| compound | symmetry | theory | result |
|---|---|---|---|
| monoclinic Cu3Ag2Ga8 | P2/m, monoclinic | r2SCAN | electron occupation of the 3d subshell per copper atom 9.7; copper 3d band centre (filled states only, Fermi level at zero) -3.76 eV; electron occupation of the 4d subshell per silver atom 9.7; silver 4d band centre (filled states only, Fermi level at zero) -5.56 eV; electron occupation of the 4s subshell per gallium atom 1.2; gallium 4s band centre (filled states only, Fermi level at zero) -6.38 eV |
| monoclinic KTi2SbO6 | C2/c, monoclinic | r2SCAN | electron occupation of the 5p subshell per antimony atom 1.5; antimony 5p band centre (filled states only, valence band top at zero) -3.40 eV; electron occupation of the 2p subshell per oxygen atom 4.9; oxygen 2p band centre (filled states only, valence band top at zero) -2.58 eV |
| cubic SrAg3O4 | Pm-3n, cubic | r2SCAN | bulk modulus 129 GPa |
| CaLaAl2 | Amm2 | r2SCAN | volume-normalized absorption cross section of a small nanosphere in water (400–700 nm) 24 μm²/μm³; volume-normalized absorption cross section of a small nanosphere in water (700–1350 nm) 6.0 μm²/μm³ |
| Ca2GaIrO6 | C2/m | r2SCAN | E_above_hull 51 meV/atom; cohesive energy Ec 5.26 eV per atom; crystal density 6.46 g/cm^3; formation energy E_f calculated with spin–orbit coupling (SOC) -2.156 eV per atom |
| cubic Y4Pd12Cu | Im-3m, cubic | r2SCAN | mean atoms-in-molecules (AIM) basin volume for Y 14.0 Å^3; mean atoms-in-molecules (AIM) basin volume for Pd 18.9 Å^3; mean atoms-in-molecules (AIM) basin volume for Cu 11.6 Å^3 |
| tetragonal Ca2YAg | P4mm, tetragonal | r2SCAN | enthalpy of formation -0.1 eV per atom |
| VFe2Pt | P4/mmm | r2SCAN | V-projected spin moment magnitude from a calculation with spin-orbit coupling 2.01 Bohr magnetons; Fe-projected spin moment magnitude from a calculation with spin-orbit coupling 2.68 Bohr magnetons; net spin moment with SOC 2.87 μB per formula unit |
| cubic NbFe4Ga | F-43m, cubic | r2SCAN | magnetic moment on the niobium atom -0.98 Bohr magnetons; magnetic moment on the iron atom 2.40 Bohr magnetons; magnetic moment on the gallium atom -0.08 Bohr magnetons |
| monoclinic ScRh3P2 | C2/m, monoclinic | r2SCAN | real part of the dielectric function at 633 nm 6.6; imaginary permittivity ε″ at 633 nm 23 |
| AgCN4H4 | P-1 | r²SCAN + spin-orbit coupling | r²SCAN energy gap with spin-orbit interaction 3.08 eV |
| MgZrMn2Ge2 | P4mm | r2SCAN | magnitude of the Zr quadrupole coupling constant 21.1 MHz; frequency of the uppermost Zr NQR line 6.32 MHz; Vzz(Mn) -2.07 ×10²¹ V/m²; Mn quadrupolar asymmetry parameter ηQ 0.22; magnitude of the Mn quadrupole coupling constant 16.5 MHz; frequency of the uppermost Mn NQR line 4.90 MHz |